First-principles data

r²SCAN predicts that K2TcF6 (space group P-3m1) has an n-type DOS effective mass of 22 mₑ, an electron effective density of states (Nc) at 300 K of 2.7e+21 cm⁻³, a spacing of the two lowest conduction bands in the spin channel of the CBM of 0.00 eV, a m<sub>h</sub>* of 18 mₑ, a hole DOS mass m<sub>dh</sub> of 22 mₑ and a valence-band effective DOS at 300 K of 2.5e+21 cm⁻³. r²SCAN predicts that zirconium tetrafluoride (ZrF<sub>4</sub>) (space group P2<sub>1</sub>/c, #14) has an n-type DOS effective mass of 3.0 mₑ, an electron effective density of states (Nc) at 300 K of 1.3e+20 cm⁻³, an energy of the next conduction band above the lowest one of 0.03 eV, a m<sub>h</sub>* of 12 mₑ, a hole DOS mass m<sub>dh</sub> of 26 mₑ and a valence-band effective DOS at 300 K of 3.4e+21 cm⁻³. r²SCAN predicts that Cs<sub>4</sub>TeO<sub>5</sub> (space group I4, #79) has an n-type DOS effective mass of 0.54 mₑ, an electron effective density of states (Nc) at 300 K of 9.9e+18 cm⁻³, an energy of the next conduction band above the lowest one of 2.09 eV, a hole DOS mass m<sub>dh</sub> of 22 mₑ, a valence-band effective DOS at 300 K of 2.7e+21 cm⁻³ and a splitting of the top two valence bands of 0.49 eV. r2SCAN+rVV10 gives BiCsGeCl<sub>6</sub> (space group P312, #149) an n-type DOS effective mass of 1.0 mₑ, an electron effective density of states (Nc) at 300 K of 2.5e+19 cm⁻³, an energy of the next conduction band above the lowest one of 0.54 eV, a m<sub>h</sub>* of 29 mₑ, a hole DOS mass m<sub>dh</sub> of 23 mₑ and a valence-band effective DOS at 300 K of 2.7e+21 cm⁻³. r²SCAN gives ScGeTaO6 (space group P42nm) an n-type DOS effective mass of 1.6 mₑ, an electron effective density of states (Nc) at 300 K of 4.9e+19 cm⁻³, an energy of the next conduction band above the lowest one of 1.09 eV, a m<sub>h</sub>* of 1.9 mₑ, a hole DOS mass m<sub>dh</sub> of 1.9 mₑ and a valence-band effective DOS at 300 K of 6.7e+19 cm⁻³. r2SCAN+rVV10 predicts that C<sub>20</sub>H<sub>20</sub>Cl<sub>4</sub>CuN<sub>14</sub> (space group P-1, #2) has an n-type DOS effective mass of 11 mₑ, an electron effective density of states (Nc) at 300 K of 9e+20 cm⁻³, a spacing of the two lowest conduction bands in the spin channel of the CBM of 0.01 eV, an energy distance to the bottom of the conduction band of opposite spin of 0.00 eV, a m<sub>h</sub>* of 18 mₑ and a hole DOS mass m<sub>dh</sub> of 7.6 mₑ. r²SCAN gives TlCs (space group Fddd, #70) an n-type DOS effective mass of 0.80 mₑ, an electron effective density of states (Nc) at 300 K of 1.8e+19 cm⁻³, an energy of the next conduction band above the lowest one of 0.00 eV, a m<sub>h</sub>* of 1.4 mₑ, a hole DOS mass m<sub>dh</sub> of 2.5 mₑ and a valence-band effective DOS at 300 K of 9.9e+19 cm⁻³. r²SCAN gives Ca2PF (space group Pmmn) an n-type DOS effective mass of 0.61 mₑ, an electron effective density of states (Nc) at 300 K of 1.2e+19 cm⁻³, an energy of the next conduction band above the lowest one of 0.24 eV, a m<sub>h</sub>* of 0.46 mₑ, a hole DOS mass m<sub>dh</sub> of 1.7 mₑ and a valence-band effective DOS at 300 K of 5.6e+19 cm⁻³. r²SCAN predicts that Rb2NaNpF6 (space group P-1) has an n-type DOS effective mass of 0.33 mₑ, an electron effective density of states (Nc) at 300 K of 4.7e+18 cm⁻³, a spacing of the two lowest conduction bands in the spin channel of the CBM of 0.24 eV, an energy distance to the bottom of the conduction band of opposite spin of 0.14 eV, a hole DOS mass m<sub>dh</sub> of 30 mₑ and a valence-band effective DOS at 300 K of 4.2e+21 cm⁻³. r2SCAN+rVV10 predicts that C<sub>4</sub>H<sub>3</sub>N<sub>5</sub>O<sub>3</sub> (space group P2<sub>1</sub>/c, #14) has an n-type DOS effective mass of 9.1 mₑ, an electron effective density of states (Nc) at 300 K of 6.9e+20 cm⁻³, an energy of the next conduction band above the lowest one of 0.00 eV, a m<sub>h</sub>* of 3.3 mₑ, a hole DOS mass m<sub>dh</sub> of 3.9 mₑ and a valence-band effective DOS at 300 K of 2e+20 cm⁻³. r2SCAN+U gives NdCoB5O10 (space group P21/c) an n-type DOS effective mass of 25 mₑ, an electron effective density of states (Nc) at 300 K of 3.2e+21 cm⁻³, a spacing of the two lowest conduction bands in the spin channel of the CBM of 0.00 eV, an energy distance to the bottom of the conduction band of opposite spin of 1.92 eV, a m<sub>h</sub>* of 30 mₑ and a hole DOS mass m<sub>dh</sub> of 11 mₑ. r2SCAN+rVV10 gives SnLi<sub>2</sub>GeCl<sub>6</sub> (space group R3, #146) an n-type DOS effective mass of 3.4 mₑ, an electron effective density of states (Nc) at 300 K of 1.6e+20 cm⁻³, an energy of the next conduction band above the lowest one of 0.43 eV, a m<sub>h</sub>* of 8.5 mₑ, a hole DOS mass m<sub>dh</sub> of 13 mₑ and a valence-band effective DOS at 300 K of 1.1e+21 cm⁻³.